Computed values

Within rev-vdW-DF2, W2Mo2SeTe7 (space group P3m1) (-1% uniaxial strain along [1-100]) (remark: doubtful: two programs disagree under rev-vdW-DF2) is found to have a directional harmonic mean hole mass ⟨1/m_h*⟩⁻¹ of 1.736 m_e.

Within vdW-DF-C09, LiVRhTl (space group F-43m, #216) is found to have a lowest zone-centre optic mode frequency (negative when imaginary) of 172.4 cm^-1.

Within GFN1-xTB (tight binding), HfTi3C2N2 (space group Pmmm) (+0.5% biaxial strain in the (001) plane) is found to have a volume of 10 Å³ per atom.

Within LAK, MnCo7 (space group Fm-3m, #225) ((001) biaxial strain, ε = +1%) is found to have a theoretical VBM–CBM gap of 0.0 eV.

Within PET-OMat-S+D3(BJ) (machine-learned potential), ordered GaSe0.5S0.5 (space group R3m, #160) ((0001) biaxial strain, ε = -1%) is found to have a strain energy E_s of 1.871 meV per atom and a half-trace of the in-plane stress tensor (compression negative) of -1.351 GPa.

Pt5NiAg4 (space group P4/mmm, #123) was studied in DFT-PBEsol, where its theoretical VBM–CBM gap equals 0.0 eV.

Co6Pd5Ni (space group Immm) was studied in EAM (force field) (remark: doubtful: it relaxed to a cell whose proportions differ from the given one's by over 8%), where its bulk modulus B equals 181 GPa.

Within PBEsol+DMFT, MnVSe3 (space group P2_1/m, #11) ((001) biaxial strain, ε = +1.5%) is found to have a theoretical VBM–CBM gap of 0.0 eV.

Within TASK, CsAlS2 (space group C2/c, #15) is found to have an electron effective mass of 0.79 m_e.

Ga4Al3As7 (space group R3, #146) was studied in DFT-PBEsol, where its volume equals 23 Å³ per atom.

Within DFT (r2SCAN), Nb3Co (space group P4/mmm, #123) (with the lattice vectors of Nb3Ru) is found to have a net spin moment of 0.3 Bohr magnetons per atom.

Within LAK, ordered Cd0.75Zn0.25S0.25Se0.75 (space group P3m1, #156) is found to have a theoretical VBM–CBM gap of 1.4 eV.

YSb2 (space group P4/nmm) was studied in PBEsol+U, where its density of states N(E) averaged over approximately E_F ± 0.4 eV equals 0.563 states/eV per atom.

Au2CuAgIn4Te8 (space group Amm2, #38) ((001) biaxial strain, ε = +2%) was studied in hybrid DFT (HSE06), where its theoretical VBM–CBM gap equals 0.2 eV.

HfTa2VS8 (space group P2/m, #10) was studied in HSE06+D3(BJ) (remark: doubtful: it includes the strain energy of another functional's geometry), where its heat of formation equals -1.4 eV/atom.

BeHg4Se5 (space group I-4) (+1.6% biaxial strain in the (100) plane) was studied in DFT (r2SCAN), where its volume equals 27 Å³ per atom.

Within DFT (r2SCAN), ZnCoO2 (space group Pmmm, #47) (remark: doubtful) is found to have a directional harmonic mean hole mass ⟨1/m_h*⟩⁻¹ of 2.325 m_e.

Within DFT (LDA), Cd5OS4 (space group I-4m2) is found to have a directional harmonic mean hole mass ⟨1/m_h*⟩⁻¹ of 0.251 m_e.

Within HSEsol, TiTaSTe3 (space group P3m1, #156) is found to have a density of states N(E) averaged over approximately E_F ± 0.2 eV of 0.508 states/eV per atom.

Within SevenNet-0 (machine-learned potential), TaB2 (space group P6/mmm) (on the lattice of CrB2) is found to have a G_H of 156.8 GPa, a Hill Young's modulus E_H of 426.9 GPa, a C11 of 715.5 GPa, a C12 of 406.4 GPa, a C13 of 403.1 GPa and a C33 of 754.7 GPa.

ordered Mg0.2Zn0.8S0.2Se0.8 (space group R3m, #160) ((10-10) biaxial strain, ε = +0.75%) was studied in DFT (r2SCAN), where its directional harmonic mean hole mass ⟨1/m_h*⟩⁻¹ equals 0.398 m_e, its strain energy E_s equals 0.797 meV per atom and its half-trace of the in-plane stress tensor (compression negative) equals 0.836 GPa.

NaBa2O6At (space group Fm-3m, #225) (-3.6% uniaxial deformation along [001], cell otherwise fixed) was studied in DFT-PBEsol, where its strain energy E_s equals 11.46 meV per atom and its uniaxial stress (tension positive) equals -6.808 GPa.

Within DFT (r2SCAN), Ba2Ni3P3 (space group Immm, #71) is found to have a heat of formation of -0.8 eV/atom.

Ca2NbN3 (space group C2/c, #15) was studied in DFT (r2SCAN), where its mass per unit volume equals 3.782 g/cm3, its mean nearest-neighbour (NN) spacing equals 2.074 Å, its unit-cell edge length a equals 5.911 Å, its unit-cell parameter b equals 10.65 Å, its lattice parameter c equals 12.03 Å and its conventional unit-cell parameter β equals 94.11 deg.

Within SevenNet-l3i5+D3(BJ) (machine-learned potential), CdSn2ZnO4 (space group Imm2) is found to have a heat of formation of -1.1 eV/atom.

Sn3NbN (space group Pm-3m) was studied in DFT (r2SCAN), where its volume equals 19 Å³ per atom.

Within DFT-PBEsol, Cu2ZnGeTe4 (space group I-4) (+1.5% uniaxial strain along [001]) is found to have a volume of 27 Å³ per atom.

Within GAM, ordered Hg0.2Zn0.8S0.2Se0.8 (space group I-4m2, #119) is found to have a theoretical VBM–CBM gap of 0.6 eV.

Within MS2, ordered Mo0.75W0.25Te2 (space group Imm2, #44) ((010) biaxial strain, ε = +1.5%) is found to have a directional harmonic mean hole mass ⟨1/m_h*⟩⁻¹ of 1.295 m_e.

Within evGW0@r2SCAN, In2Ga3As5 (space group Imm2) (+2% biaxial strain in the (001) plane) is found to have a theoretical smallest valence-to-conduction band gap at the same k-point of 0.622 eV. Experiment gives Ga0.6In0.4As (alloy, F-43m) a band gap of 0.9 eV (polycrystal, direct, n-type, extrapolated to 0 K, optical absorption).

Ba3Mg2Cu2Sb4 (space group P-3m1, #164) was studied in DFT-PBEsol, where its heat of formation equals -0.7 eV/atom.

Within DFT (r2SCAN), Ga3AlNSb3 (space group R3m) (on the lattice of Ga3AlNAs3) is found to have a density of states N(E) averaged over approximately E_F ± 0.2 eV of 0.119 states/eV per atom.